First-principles data

According to r2SCAN, LaPdPt2Ga2 in P-3m1, trigonal has an unscreened free-carrier plasma energy ħω_p of 4.82 eV, a minimum unscreened plasma energy over polarizations of 2.93 eV, a lowest plasmon energy of 12.37 eV, a Q_LSP (−ε′/ε″) at 633 nm of 0.27, a solar absorptance αs (opaque) of 37 % and a luminous transmittance of a 10 nm thick film of 29 %.

According to r2SCAN, Y2Nb2C3 in C2/m, monoclinic has a resistivity–mean free path product along the worst axis of 45.3 ×10⁻¹⁶ Ω m².

According to r2SCAN+rVV10, C6H7BrO4 in P-1, triclinic has a B/G of 1.53, a vl of 3.24 km/s, a shear wave velocity of 1.92 km/s, a vm of 2.12 km/s, a TD of 291 K and a theoretical minimum κL of 0.84 W/(m·K).

According to r2SCAN+rVV10, K3GdBr6 in C2, monoclinic has a μ0M of 0.21 T.

At the r2SCAN+rVV10 level, Sn3As2S6 in P-3, trigonal shows a S quadrupolar coupling constant CQ (absolute value) of 21.6 MHz and a highest-frequency S NQR line of 11.6 MHz.

According to r2SCAN+rVV10, C6H8Cl2CuN4 in P-1 has an average volume of copper atoms by Bader partitioning of 10.7 Å³, an average volume of carbon atoms by Bader partitioning of 10.5 Å³, an average volume of nitrogen atoms by Bader partitioning of 11.5 Å³, an average volume of hydrogen atoms by Bader partitioning of 5.0 Å³ and an average volume of chlorine atoms by Bader partitioning of 28.8 Å³.

According to r2SCAN, Bi2CdO6 in P321, trigonal has an in-plane (ab) electron effective mass of 0.18 m0 and a c-axis electron effective mass of 0.16 m0.

According to r2SCAN, Ba6IrPdAu2 in R3 has a compression modulus of 24 GPa.